formula & symmetry & system & method & remark & result \\
\hline
half-Heusler ScNiSb & - & - & vdW-DF-cx & - & volume 18.6 Å3/atom \\
Y2C & #166 & +4.5% biaxial strain in the (0001) plane, other dimensions held & DFT-r2SCAN & - & electronic density of states near the Fermi level (within about 0.2 eV) 0.822 states/eV per atom; average band velocity magnitude at EF 1.913 10⁵ m/s; polarization-averaged intraband plasma energy 1.714 eV; intraband plasma frequency ωp (E ∥ ab) 1.987 eV; bare c-axis plasma frequency ωp,c 0.956 eV; orientation-averaged ρλ product 29.53 10⁻¹⁶ Ω m² \\
B2 ScRu & - & +1% biaxial strain in the (001) plane & DFT-r2SCAN & - & electronic density of states near the Fermi level (within about 0.2 eV) 0.812 states/eV per atom; average band velocity magnitude at EF 5.770 10⁵ m/s; polarization-averaged intraband plasma energy 7.528 eV; intraband plasma frequency ωp (E ∥ ab) 7.502 eV; bare c-axis plasma frequency ωp,c 7.579 eV; orientation-averaged ρλ product 6.560 10⁻¹⁶ Ω m² \\
B4AsN3 & #215 & - & DFT-PBEsol & - & estimated Vickers hardness (empirical correlation) 35.75 GPa; polycrystalline longitudinal elastic wave velocity vl 11.63 km s⁻¹; transverse wave speed cT in a polycrystalline solid 7.395 km s⁻¹; θD from the mean sound velocity 1227 K \\
hcp Ag & P63/mmc & at 4.5 GPa & DFT-r2SCAN & - & basal-plane ρλ 7.992 10⁻¹⁶ Ω m²; product of resistivity and electron mean free path along the c direction 8.709 10⁻¹⁶ Ω m² \\
WMoGeSi & #25 & - & DFT-PBEsol & - & electronic density of states near the Fermi level (within about 0.2 eV) 0.361 states/eV per atom; average band velocity magnitude at EF 4.117 10⁵ m/s; Voigt–Reuss–Hill shear modulus 107.4 GPa; VRH-averaged elastic modulus E 275.9 GPa; polarization-averaged intraband plasma energy 3.423 eV; orientation-averaged ρλ product 19.35 10⁻¹⁶ Ω m² \\
MgGeP2 & #156 & - & DFT-r2SCAN & doubtful & electronic density of states near the Fermi level (within about 0.2 eV) 0.097 states/eV per atom \\
NiCu & #123 & on the lattice of AuCu & MS2 & - & electronic density of states near the Fermi level (within about 0.2 eV) 1.459 states/eV per atom; average band velocity magnitude at EF 2.337 10⁵ m/s; spin polarization around the Fermi energy -76.29 %; maximum site-projected spin moment 0.647 Bohr magnetons \\
NaAgBr2 & P4/mmm & - & AM05 & - & computed bandgap energy 1.05 eV \\
Hf2NbN3 & P-3m1 & - & DFT-PBEsol & - & calculated density 12.25 g/cm^3; mean distance to the closest neighbouring atom 2.219 Å; unit cell dimension a 3.162 Å; lattice parameter c 7.698 Å; avg. NN distance at the Nb site (6 neighbors) 2.231 Å \\
body-centered tetragonal In & - & at 1.5 GPa & AM05 & - & basal-plane ρλ 6.430 10⁻¹⁶ Ω m²; product of resistivity and electron mean free path along the c direction 7.340 10⁻¹⁶ Ω m² \\
PtAg & P4/mmm & on the lattice of PtZn & DFT-PBEsol & - & product of resistivity and electron mean free path along the c direction 8.125 10⁻¹⁶ Ω m² \\